DFT results

| crystal | case | method | remark | result |
|---|---|---|---|---|
| fragmentation of adsorbed SiClCH₃ into CH₃ and SiCl adspecies on Si-terminated Mo₅Si₃(110) | - | RPBE//rev-vdW-DF2 | not checked against measurements | reaction energy E_rxn, non-interacting separate adsorbates 0.41 eV |
| amorphous TiO₂ network | reaction Ti-O + CH3OH → Ti-OCH3 + H-O of one molecule with one Ti-O bond, one scissile bond of 1.84 Å selected for a low-lying transition state, with 6 O around the target Ti and 2 Ti around the leaving O, whose other bond is at 101° to it | rev-vdW-DF2 on r²SCAN+rVV10 geometries | the same calculation in r2SCAN+rVV10 missed its lab check on reaction energies; a learned potential made the glass; other bonds change too; the search is unsure in glasses with a metal; includes a lasting rearrangement of the glass | ΔEr with respect to the isolated gas molecule and the empty glass host (exothermic if < 0) 0.32 eV |
| H₂O* dissociation to OH* + H* on CO/Ir(111) with 7.8 CO species/nm² | periodic surface cell of 1.03 square nanometres | optB88-vdW//rev-vdW-DF2 | not checked against measurements | reaction energy E_rxn, non-interacting separate adsorbates 0.38 eV |
| organosilicate glass (SiCOH) with one methyl group to each Si (modelled as Si22C22O33H66) | reaction Si-CH3 + HBr → Si-Br + CH4 of one molecule with one Si-CH3 bond, at one 1.84 Å bond picked as typical, with the attacked Si bonded to O at 1.63, O at 1.63, O at 1.63 and C at 1.84 Å, and the leaving C to 3 H and 1 Si at angles of 111°, 111° and 111° to the bond | rev-vdW-DF2 on r²SCAN+rVV10 geometries | the same calculation in r2SCAN+rVV10 missed its lab check on reaction energies; the glass is a bond-switching model | overall reaction energy from the separated molecule and glass to the reacted glass and gaseous by-product (negative if exothermic) -0.97 eV |
| COOH* dissociation to CO₂* + H* on CO/Ru(101̄5) with 8.9 CO species/nm² | periodic surface cell of 1.35 square nanometres | optB88-vdW//rev-vdW-DF2 | not checked against measurements; the layer rearranges into a higher form than its reference, and a lower one may exist; the search may have missed a lower arrangement of the layer | reaction energy E_rxn, non-interacting separate adsorbates -0.05 eV |
| the reaction CuCl* → Cu* + Cl* on Al/Cu-terminated η2-CuAl(001) (axes b < c < a) | - | optB88-vdW//rev-vdW-DF2 | this method puts whole depositions too far uphill | reaction energy E_rxn, non-interacting separate adsorbates 0.14 eV |
| reaction WO2Cl2* + Si* → WO2Cl* + SiCl* on Si-terminated tetragonal WSi2(112) precovered with 12.9 O per nm² | periodic surface cell of 1.24 square nanometres | rev-vdW-DF2 | this method puts whole depositions too far uphill; the surface itself rearranges; an adsorbed state may be short-lived; it may split as it lands; the layer rearranges into a higher form than its reference, and a lower one may exist; may include a further rebuilding of the surface | reaction energy E_rxn, non-interacting separate adsorbates -0.73 eV |
| α-AlF₃(011̄2) plus one AlF₃ unit | ligand transfer F* + Al(NMe2)3 → NMe2* + AlF(NMe2)2, which hands NMe2 to the added Al atom (originally bonded to 5 F), in-plane supercell area: 1.92 nm2 | r²SCAN+rVV10 | not checked against measurements; the product has a lower form | reaction energy from the separated reactants to the separated products -0.01 eV |
| densified amorphous SiO2 | reaction Si-O + H2 → Si-H + H-O of one molecule with one Si-O bond, lowest found in a search over such bonds | r²SCAN on r²SCAN+rVV10 geometries | the same calculation in r2SCAN+rVV10 missed its lab check on reaction energies; the glass is a bond-switching model | ΔEr with respect to the isolated gas molecule and the empty glass host (exothermic if < 0) 0.40 eV |
| dissociation of adsorbed PH₂ into adsorbed PH and H on the Al/Ru-terminated RuAl(110) surface | - | RPBE//rev-vdW-DF2 | not checked against measurements | reaction energy E_rxn, non-interacting separate adsorbates -0.23 eV |
| dissociation of adsorbed SiCl₂F₂ into adsorbed SiClF₂ and adsorbed Cl on the Si-terminated (021) surface of ZrSi₂ (c < a < b setting) | - | rev-vdW-DF2 | not checked against measurements | reaction energy E_rxn, non-interacting separate adsorbates -1.53 eV |
| H-saturated diamond(100)-(2×1) dimer rows, one H per dimer atom | etch step (*C)2(*CH)CH + F2(g) → (*C)(*CH)CHF + *CF (F2 breaking the C-C back bond), in-plane supercell area: 1.01 nm2 | ωB97M-V//r²SCAN+rVV10 | not checked against measurements; other bonds change too | reaction energy with the separated reactants as the zero of energy 0.68 eV |
| reaction cyclo[CH₂CH₂CH₂CH₂CHCH]* → cyclo[CH₂CH₂CH₂CHCHCH]* + H* on Mo/Si-terminated tetragonal MoSi₂(110) | - | rev-vdW-DF2 | not checked against measurements | reaction energy E_rxn, non-interacting separate adsorbates 0.34 eV |
| Si(100)-(2×1), with one Cl on each dimer atom | etch step ClF(g) → Cl (on the site's neighbour Si and a further Si) + F (on the site's own Si), with the surface's Si-Si parted, and Si-Cl formed (the first reaction of ClF near the Si-Si dimer bond of (*Si)2(*SiCl)SiCl), 1.18 nm² cell | rev-vdW-DF2//r²SCAN+rVV10 | not checked against measurements; a ligand bridges two atoms, which the equation doesn't show | product energy minus the sum of the isolated reactant energies -2.65 eV |
| a-InGaZnO₄ surface, OH coverage 6.9 nm⁻² | reaction O-SnBr3* + H2O → O-SnBr2(OH)* + HBr (co-reactant's ligand exchange; following O-H* + SnBr4 → O-SnBr3* + HBr; the grafted Sn is bonded to three O of the surface), 1.16 nm² simulation cell | ωB97M-V//r²SCAN+rVV10 | not checked against measurements; one patch of a glass that a learned potential made; other bonds change too | reaction energy from separated reactants to separated products 0.84 eV; reaction energy excluding product desorption (separated reactants to adsorbed products) 0.50 eV; product desorption energy 0.34 eV |
| otherwise clean Ge(001)-2×1 | reaction Si2H5* → SiH(SiH3)* + H* (decomposition of an adsorbed fragment; the group's H moves to a surface Ge atom that is bonded to its site, and its Si atom bonds to a surface Ge atom that is bonded to its site) at neighbouring atoms of two dimers in one row (Ge-Si2H5 and Ge-H), 2.56 nm² cell | HSE06-D3(BJ)//r²SCAN+rVV10 | not checked against measurements | ΔEr to the product at the lowest-energy site found -0.01 eV |
| reaction Hf(N(CH3)2)Cp(NH)* → Hf(N(CH3)2)(Cp)* + NH* on Hf/N-terminated HfN(100) | - | r²SCAN+rVV10//rev-vdW-DF2 | this method puts whole depositions too far uphill | reaction energy E_rxn, non-interacting separate adsorbates 1.59 eV |
| the reaction CH3C* → CH2C* + H* on Al-terminated D023-ZrAl3(110) | - | r²SCAN+rVV10//rev-vdW-DF2 | not checked against measurements | reaction energy E_rxn, non-interacting separate adsorbates 0.09 eV |
| β-Si₃N₄(0001) surface with 6.0 NH₂/nm² and 6.0 NH/nm² | reaction N-GaEt2* + NH3 + NH3 → N-GaEt(NH2)* + C2H6 + NH3 (co-reactant's ligand exchange; following N-H* + GaEt3 → N-GaEt2* + C2H6; the grafted Ga is bonded to one N and one NH2 of the surface), computational cell spanning 1.50 nm^2 | HSE06-D3(BJ)//r²SCAN+rVV10 with a ωB97M-V cluster correction | not checked against measurements; other bonds change too | reaction energy from separated reactants to separated products -0.38 eV; product desorption energy, both gaseous products 0.36 eV |
| Mo(NH)(PF₃)* → MoN(PF₃)* + H* on the Mo/N-terminated β-Mo₂N(001) surface | - | optB88-vdW//rev-vdW-DF2 | this method puts whole depositions too far uphill; a ligand is bound by another atom than usual | reaction energy E_rxn, non-interacting separate adsorbates 0.23 eV |
| reaction Ni(iPr-dad)* → Ni(CH3CH(CH3)NCHCHNC(CH3)CH3)* + H* on Al-terminated Ni2Al3(10-11) | iPr-dad: 1,4-diisopropyl-1,4-diazabutadiene | optB88-vdW//rev-vdW-DF2 | this method puts whole depositions too far uphill | reaction energy E_rxn, non-interacting separate adsorbates 0.15 eV |
| monolayer WS2 | etch step F2(g) → 2 F (together on 1 S) (F2 breaking its F-F bond), lateral cell size: 1.39 nm² | RPBE//r²SCAN+rVV10 | not checked against measurements | product energy minus the sum of the isolated reactant energies -0.99 eV |
| the reaction cyclo[CH(O)CHCHCHCH]* → (Cp)* + O* on Rh(100) | - | optB88-vdW//rev-vdW-DF2 | not checked against measurements | reaction energy E_rxn, non-interacting separate adsorbates -0.77 eV |
| α-phase Al₂O₃(0001) surface after hydroxylation, with an areal density of bridging OH of 15.3 nm⁻² | reaction O-AlEt2* + O3 → O-AlEt(OOOEt)* (oxidant's insertion; following O-H* + AlEt3 → O-AlEt2* + C2H6; the grafted Al is bonded to one O and one OH of the surface), 1.37 nm² simulation cell | ωB97M-V//r²SCAN+rVV10 | not checked against measurements | reaction energy with the separated reactants as the zero of energy, to the product -4.25 eV |